DFT results

- NiCu5Sn2 in Pmm2, in the unit cell of AgCu5Sn2: DFT (PBEsol) theoretical energy band gap 0.00 eV